Simulation summary

DD-RSH-CAM run on InAlP2 (P-4m2), interstitial Mo (remark: a lower state may be missing; this method missed its lab check) finished: q_min (lowest stable charge state) = 0.00 e
HSE run on sinoite (disilicon dinitride oxide), boron-on-silicon substitution, total spin moment of 2 μB in the +1 charge state and 1 μB in the 0 charge state (remark: the carrier changes its orbital on the way; from an extrapolated curve; such barriers missed their lab check, and real ones can be far lower) finished: ΔE_b for h⁺ capture (Marcus), initial charge state 0 = 0.10 eV
HSE06 (relaxed in HSE06) run on H_i in a-In-Mg-O (In:Mg = 5:1), 145-atom cell, configuration 4 (remark: a learned potential made the glass; not checked against measurements; the RPA puts such levels lower in energy) finished: energy below the CB edge at which the formation energies of the most stable +1 site and the most stable -1 site cross (hydride only for charge -1) = -1.13 eV, energy of the conduction band minimum relative to the (+1/-1) transition level, between each charge state's most favourable site = -0.74 eV
r2SCAN ΔSCF on r2SCAN+rVV10 geometries run on OH-terminated MgO(111) with a bridging OH density of 13.1 nm⁻², surface O atom (bonded to 3 Mg, and to W of the adsorbate; 0.4 Å above the adsorbate-free surface's top heavy atom) beside intact adsorbed WF6, 1.09 nm⁻² coverage (remark: its lab check passed, but had no case like this; at best metastable, as a reacted form is lower; a bond of the surface opens) finished: O 1s core ionization energy (relative to the vacuum level of the surface with no adsorbate, calibrated using one experimental peak) = 533.79 eV, O 1s chemical shift referenced to the substrate's own O 1s line = 1.56 eV, initial-state contribution to the O 1s core-level shift relative to the substrate peak = 2.15 eV, final-state term of ΔE_B(O 1s) relative to the substrate peak = -0.59 eV
PBEsol ΔSCF on r2SCAN+rVV10 geometries run on Mo(110) with one threefold-site O atom per two top-layer Mo atoms (2×1 periodicity), surface Mo atom (bonded to O and 10 Mo, and to 2 C of the adsorbate; 1.0 Å below the adsorbate-free surface's top heavy atom) beside intact adsorbed tricarbonyl(1,3-cyclohexadiene)ruthenium, 0.89 nm⁻² coverage (remark: its lab check passed, but had no case like this; a bond of the surface opens) finished: Mo 3d5/2 binding energy (referenced to the Fermi level, calibrated to one measured line) = 228.28 eV, Mo 3d5/2 chemical shift referenced to the substrate's own Mo 3d5/2 line = 0.39 eV
HSE run on ordered Hf0.5Zr0.5O2 (Pc, #7), titanium-on-hafnium substitution complexed with a nitrogen-on-oxygen substitution, polar orthorhombic phase, Hf and Zr in alternate (001) planes, charge 0, spin 1/2, on the O site with 2 Hf and 1 Zr at a mean 2.11 Å, about C1 symmetry, nucleus: O with 2 Hf at 2.03 to 2.16 Å and 1 Zr at 2.16 Å, 2.69 Å from the atom with the most spin (remark: this charge is never the stable one) finished: net p-electron spin within the atom's projector augmented-wave sphere = 0.032 electrons
DD-PBE0 on r2SCAN geometries run on an extra Ca atom in hydrogenated amorphous silicon carbonitride (SiCN:H) with 21% H, Fermi level at mid-gap (remark: not checked against measurements; the glass is a bond-switching model; no lower charge was tried; the guest binds to a flaw of the glass in some cells) finished: lowest-energy charge state = 0.00 e
r2SCAN on r2SCAN+rVV10 geometries run on bare amorphous Al2O3, F atom (bonded to Al of the surface) of reacted CF2 (split into CF (on Al and O) and F (on Al)), coverage 0.90 per nm² (remark: one small patch, and a learned potential made the glass; other products may be lower) finished: Bader charge on F in the ground state = -0.85 e, Bader charge on F in the core-hole state, including the charge of the hole = 0.01 e, extra electrons in the adsorbate's Bader volumes with the core hole relative to the ground state (overestimate of charge transfer) = 0.15
ωB97M-V on a saddle from the learned potential OrbMol-v2 run on gas-phase reaction Ru(C2H5)Cp(CO)2 + SiF(OH)(OSiH3)2 → Ru(OSiF(OSiH3)2)Cp(CO)2 + C2H6, second reactant: a molecular model of a silanol beside a fluoride; surface modeled: silica (remark: not checked against measurements; DFT didn't confirm this saddle) finished: TS electronic energy relative to the isolated reactants (singlet surface, step 2 of 2) = 100.5 kJ/mol
HSE06-D3(BJ)//r2SCAN+rVV10 with a ωB97M-V cluster correction run on α-cristobalite SiO2(101) with 4.9 NH2 per nm², etch step (*O)3SiF + HF(g) + NH3(g) → (*O)2SiF2 + *OH + NH3(g) (HF breaking the Si-O back bond, with NH3 as the proton's relay), 1.63 nm² cell (remark: not checked against measurements; a better way to the gas may need less; the surface is metastable, as it has a lower form) finished: desorption energy E_des of the volatile product = 0.35 eV
optB88-vdW on rev-vdW-DF2 geometries run on pristine AlN(10-10), ordered monolayer of the carboxylic acid C12H24O2 (R-COOH → RCOO* + H*, R = undecyl, H* on a surface anion), 2.59 molecules per square nanometre, with 2 in the computational cell (remark: this kind of calculation missed its lab check; such changes were mostly too negative) finished: work function shift ΔΦ on coating (vacuum-level step, excluding band bending) = -1.45 eV
PBEsol ΔSCF on r2SCAN geometries run on W(110)/m-HfO2(010)/W(110) stack with 5.6 extra O atoms per nm², W atom (bonded to 10 W at 2.59 to 3.18 Å, 1 Si at 2.68 Å and 1 Hf at 3.34 Å; bonded to the added Si; in the electrode's outer plane) at Si on Hf's site (2.0 Å into the monoclinic HfO2(010) from the electrode's outer plane) in a stack (remark: atoms' shifts narrowly missed their lab check; one small model of the interface; includes a wider rearrangement of the stack) finished: W 4f chemical shift relative to the same atom in the absence of the defect = -0.53 eV, initial-state part of the defect-induced W 4f BE shift (same atom, with vs. without the defect) = -0.55 eV, core-hole screening contribution to the W 4f shift with respect to the same atom in the absence of the defect = 0.02 eV